DFT results

ordered Hf0.75Zr0.25S2, nanosheet; TPSS; EA 5.17 eV
orthorhombic In3Al2As4Sb [Imm2, no. 44], (010) surface plane, 8.5 Å thick layer; WC; EA 3.91 eV
orthorhombic Al2NP [Pmc21, no. 26], (110) surface plane, 9.0 Å thick layer; r²SCAN; EA 3.27 eV
RbMgCrF6 [P312], (11-20) surface, 10.5 Å film; PBEsol; EA 4.54 eV
trigonal ZnBi2O6 [P-31m, no. 162], (10-11) surface plane, 9.7 Å thick layer; HSE06; EA 6.91 eV
NaSe [P63/mmc], (11-20) surface, 4.7 Å film; HSE06; EA 2.44 eV
Li2CeN2 [P-3m1], (10-11) surface, 5.4 Å film; N12; EA 1.88 eV
trigonal LaCuS2 [P3m1, no. 156], (11-20) surface plane, 10.1 Å thick layer; TASK; EA 1.58 eV
orthorhombic MgInBr3 [Pnma, no. 62], (010) surface plane, 5.9 Å thick layer; r²SCAN; EA 2.76 eV
monoclinic EuSnF7 [P21, no. 4], (100) surface plane, 11.8 Å thick layer; PBEsol; EA 8.40 eV
trigonal GeGaSbSe [P3m1, no. 156], nanosheet, 2-layer; HSE12 (remark: doubtful); EA 4.02 eV
CdMn2Br6, neutral Br vacancy in a sheet, 36-atom cell; HSEsol; EA 3.26 eV
In4Al3GaS6Se2, nanosheet; PBEsol (remark: doubtful); EA 4.19 eV
monoclinic KCNSe [P21/c, no. 14], (010) surface plane, 3.7 Å thick layer; LDA; EA 1.87 eV
orthorhombic BaY2NiO5 [Immm, no. 71], (100) surface plane, 5.6 Å thick layer; PBEsol (remark: not the ground state); EA 2.89 eV
Mg2MnI6, neutral Mn-site vacancy in a sheet, cell size N_atoms = 36; HSE06; EA 6.67 eV
astatine, substitutional Se in a sheet, substitution level 1/32; r²SCAN; EA 5.80 eV
hexagonal SrZnOTe [P63mc, no. 186], (11-20) surface plane, 10.4 Å thick layer; HSE06; EA 2.00 eV
rhombohedral MnPt3O8 [R-3m, no. 166], nanosheet, 1-layer; HSE06 (remark: not the ground state); EA 5.54 eV
orthorhombic BaSrCdPBi [Cmc21, no. 36], (100) surface plane, 4.6 Å thick layer; r²SCAN; EA 2.76 eV
cubic cadmium polonide [F-43m, no. 216], (110) surface plane, 14.2 Å thick layer; PBEsol; EA 4.37 eV
ScVO4 [P2/c], (010) surface, 15.6 Å film; HSE06; EA 4.75 eV
ordered In0.25Ga0.75Se, substitutional Al impurity at the Ga site (site 3 of 3) in a sheet, substitution level 1/12; HSE06 (remark: doubtful); EA 3.77 eV
NbS2Br2, nanosheet; PBEsol; EA 4.01 eV
trigonal Cr2InCl6 [P-31m, no. 162], (11-20) surface plane, 12.4 Å thick layer; r²SCAN+rVV10; EA 5.61 eV
tetragonal Ba2HfS2Se2 [I4/mmm, no. 139], (100) surface plane, 9.8 Å thick layer; PBEsol; EA 3.39 eV
orthorhombic C2N2H5Cl [Cmc21, no. 36], nanosheet, 3-layer; rev-vdW-DF2 (remark: doubtful); EA 4.28 eV
LiAlSe2 [I-42d], (110) surface, 6.2 Å film; LDA; EA 3.79 eV
trigonal TiSiC2 [P3m1, no. 156], (11-20) surface plane, 8.1 Å thick layer; r²SCAN; EA 3.20 eV
Cu2O3 [Fdd2], (110) surface, 14.9 Å film; HSE06; EA 7.34 eV
sodium hexachloropalladate(IV), nanosheet; HSE06; EA 5.76 eV
brookite (titanium dioxide), (010) surface plane, 13.8 Å thick layer; PBEsol; EA 5.48 eV; vs measured: TiO2 (rutile, P42/mnm): electron affinity 4 eV (single crystal, derived from Au barrier height, assuming effective mass 9 m0, Au Schottky barrier)